Computed values

[a collision-limit estimate on CCSD(T)//PBE0-D3(BJ)] gas-phase reaction MoO2(Me-amd)2 → MoO2(Me-amd) + Me-amd, Me-amd: N,N'-dimethylacetamidinato (remark: not checked against measurements; the program warned about an electronic state): log10 of an upper bound on the high-pressure rate constant in s⁻¹ (200 °C) = -13.5, log10 of an upper bound on the high-pressure rate constant in s⁻¹ (300 °C) = -7.5, log10 of an upper bound on the high-pressure rate constant in s⁻¹ (400 °C) = -3.3
[DLPNO-CCSD(T)/CBS//B3LYP-D4 plus ωB97M-V/SMD solvation] HF2⁻-induced splitting of the Si–N bond of the water-solvated silicon nitride cluster Si(NH2)3-NHSiH3, 3 additional explicit water molecules, 1 M etchant, associative mechanism (remark: this method missed its lab check): Gibbs energy of the fourth transition state relative to the separated reactants (Si-N breaks, 25 °C) = 17.8 kJ/mol, Gibbs energy of the product complex relative to the separated reactants (25 °C) = -30.0 kJ/mol
[DFT-HSE06] Ge4Se3S (P-1), B on S's site, an ordered alloy: emission width at 300 K (electron capture at charge -1) = 0.26 eV
[HSE06-D3//r2SCAN+rVV10] SF6 on hydroxylated anatase TiO2(001) with 4.7 terminal OH per nm², 0.78 intact molecules per nm² (remark: not checked against measurements; the real surface's reconstruction is left out): adsorption energy (negative if bound) = -0.31 eV